{"compound": "NaAg2VS3Se", "space_group": "Cm, No. 8", "method": "DFT (PBEsol)", "shear modulus (Hill average) [GPa]": 5.59, "Young's modulus (Hill average) [GPa]": 15.20, "Poisson's ratio (Hill average)": 0.360, "longitudinal speed of sound in a polycrystal [km/s]": 2.810, "transverse speed of sound in a polycrystal [km/s]": 1.313}